{"compound": "La₅Sr₄C₁₈", "space_group": "P4/mmm", "method": "DFT-r2SCAN", "ħω_p (minimum over directions) [eV]": 3.00, "ħω_p (largest principal component) [eV]": 4.58, "plasma frequency along the a axis [eV]": 3.00, "b-axis plasma energy ħω_p [eV]": 3.00, "plasma frequency ωp along c [eV]": 4.58, "RMS Fermi velocity vF,rms [10⁵ m/s]": 5.77}
{"compound": "Ta₃HfN₄", "space_group": "P6̄m2", "method": "DFT-r2SCAN", "ħω_p (minimum over directions) [eV]": 2.72, "ħω_p (largest principal component) [eV]": 3.98, "resistivity–mean free path product [10⁻¹⁶ Ω m²]": 15.1, "resistivity–mean free path product along the most favorable axis [10⁻¹⁶ Ω m²]": 12.3, "ρλ along the worst axis [10⁻¹⁶ Ω m²]": 27.3, "RMS Fermi velocity vF,rms [10⁵ m/s]": 3.57}
{"compound": "Ni2In3SnO8", "space_group": "C2/m", "method": "DFT-r2SCAN", "ħω_p (minimum over directions) [eV]": 2.34, "ħω_p (largest principal component) [eV]": 2.61, "plasma frequency along the a axis [eV]": 2.53, "b-axis plasma energy ħω_p [eV]": 2.61, "plasma frequency ωp along c [eV]": 2.39, "RMS Fermi velocity vF,rms [10⁵ m/s]": 4.35}
{"compound": "LaTe₂S", "space_group": "Cmcm", "method": "DFT-PBEsol", "ħω_p (minimum over directions) [eV]": 0.29, "ħω_p (largest principal component) [eV]": 7.94, "RMS Fermi velocity vF,rms [10⁵ m/s]": 16.31, "resistivity–mean free path product [10⁻¹⁶ Ω m²]": 19.2, "resistivity–mean free path product along the most favorable axis [10⁻¹⁶ Ω m²]": 12.7, "net transport spin polarization along the majority-spin direction [%]": 0.00}
{"compound": "Zr₃CrSc₃MgN₈", "space_group": "R3̄m", "method": "DFT-r2SCAN", "ħω_p (minimum over directions) [eV]": 4.37, "ħω_p (largest principal component) [eV]": 4.42, "plasma frequency along the a axis [eV]": 4.37, "b-axis plasma energy ħω_p [eV]": 4.37, "plasma frequency ωp along c [eV]": 4.42, "RMS Fermi velocity vF,rms [10⁵ m/s]": 7.42}
{"compound": "Be₂Zr₅ScB₁₀", "space_group": "Amm2", "method": "DFT-r2SCAN", "ħω_p (minimum over directions) [eV]": 3.33, "ħω_p (largest principal component) [eV]": 4.90, "plasma frequency along the a axis [eV]": 3.33, "b-axis plasma energy ħω_p [eV]": 4.90, "plasma frequency ωp along c [eV]": 4.76, "RMS Fermi velocity vF,rms [10⁵ m/s]": 6.51}
{"compound": "Sc₂Ca₃S₅", "space_group": "R3̄m", "method": "r²SCAN+rVV10", "ħω_p (minimum over directions) [eV]": 1.48, "ħω_p (largest principal component) [eV]": 4.11, "plasma frequency along the a axis [eV]": 4.11, "b-axis plasma energy ħω_p [eV]": 4.11, "plasma frequency ωp along c [eV]": 1.48, "RMS Fermi velocity vF,rms [10⁵ m/s]": 5.36}
{"compound": "In₇Se₂S₇", "space_group": "C2/m", "method": "r²SCAN+rVV10", "ħω_p (minimum over directions) [eV]": 2.12, "ħω_p (largest principal component) [eV]": 4.02, "plasma frequency along the a axis [eV]": 2.20, "b-axis plasma energy ħω_p [eV]": 4.02, "plasma frequency ωp along c [eV]": 2.37, "RMS Fermi velocity vF,rms [10⁵ m/s]": 6.07}
{"compound": "Ti₂O₂N", "space_group": "C2/m", "method": "DFT-r2SCAN", "ħω_p (minimum over directions) [eV]": 2.12, "ħω_p (largest principal component) [eV]": 3.88, "plasma frequency along the a axis [eV]": 2.33, "b-axis plasma energy ħω_p [eV]": 3.88, "plasma frequency ωp along c [eV]": 3.51, "RMS Fermi velocity vF,rms [10⁵ m/s]": 3.96}
{"compound": "Co₃GeSi₅", "space_group": "P3m1", "method": "DFT-r2SCAN", "ħω_p (minimum over directions) [eV]": 5.55, "ħω_p (largest principal component) [eV]": 6.33, "RMS Fermi velocity vF,rms [10⁵ m/s]": 7.42, "resistivity–mean free path product [10⁻¹⁶ Ω m²]": 10.1, "resistivity–mean free path product along the most favorable axis [10⁻¹⁶ Ω m²]": 9.3, "ρλ along the worst axis [10⁻¹⁶ Ω m²]": 12.1}
{"compound": "Co₃Lu₅", "space_group": "P4/ncc", "method": "DFT-PBEsol", "ħω_p (minimum over directions) [eV]": 1.63, "ħω_p (largest principal component) [eV]": 1.76, "RMS Fermi velocity vF,rms [10⁵ m/s]": 1.71, "resistivity–mean free path product [10⁻¹⁶ Ω m²]": 32.4, "resistivity–mean free path product along the most favorable axis [10⁻¹⁶ Ω m²]": 30.1, "ρλ along the worst axis [10⁻¹⁶ Ω m²]": 33.7}
{"compound": "Al₂PdMn₂B₂", "space_group": "Cmmm", "method": "DFT-r2SCAN", "ħω_p (minimum over directions) [eV]": 3.00, "ħω_p (largest principal component) [eV]": 4.43, "plasma frequency along the a axis [eV]": 4.43, "b-axis plasma energy ħω_p [eV]": 3.01, "plasma frequency ωp along c [eV]": 3.00, "RMS Fermi velocity vF,rms [10⁵ m/s]": 3.82}
{"compound": "MgCa₂Ge₂", "space_group": "P4/mbm", "method": "DFT-r2SCAN", "ħω_p (minimum over directions) [eV]": 2.77, "ħω_p (largest principal component) [eV]": 3.12, "plasma frequency along the a axis [eV]": 2.77, "b-axis plasma energy ħω_p [eV]": 2.77, "plasma frequency ωp along c [eV]": 3.12, "RMS Fermi velocity vF,rms [10⁵ m/s]": 4.29}
{"compound": "SrLiO", "space_group": "P4/nmm", "method": "DFT-r2SCAN", "ħω_p (minimum over directions) [eV]": 0.43, "ħω_p (largest principal component) [eV]": 3.62, "plasma frequency along the a axis [eV]": 3.62, "b-axis plasma energy ħω_p [eV]": 3.62, "plasma frequency ωp along c [eV]": 0.43, "RMS Fermi velocity vF,rms [10⁵ m/s]": 5.84}
{"compound": "Li3NiIr5Zn", "space_group": "Cm", "method": "DFT-r2SCAN", "ħω_p (minimum over directions) [eV]": 1.36, "ħω_p (largest principal component) [eV]": 6.08, "plasma frequency along the a axis [eV]": 1.96, "b-axis plasma energy ħω_p [eV]": 6.08, "plasma frequency ωp along c [eV]": 3.28, "RMS Fermi velocity vF,rms [10⁵ m/s]": 3.84}
{"compound": "CsSr2LaNi8P8", "space_group": "P4/nmm", "method": "DFT-PBEsol", "ħω_p (minimum over directions) [eV]": 0.50, "ħω_p (largest principal component) [eV]": 4.75, "plasma frequency along the a axis [eV]": 4.75, "b-axis plasma energy ħω_p [eV]": 4.75, "plasma frequency ωp along c [eV]": 0.50, "RMS Fermi velocity vF,rms [10⁵ m/s]": 3.99}